Simulation summary

When polar orthorhombic (Pca21) HfO2 with Ce on 12.5% of the cation sites (coherent with the (111) plane of the polar phase at 0% biaxial strain, in its own most stable orientation, one SQS supercell (Hf28Ce4O64)) is calculated with r2SCAN+rVV10 (remark: not checked against measurements), the ΔE relative to the polar Pca2_1 film is 0.0 meV per formula unit.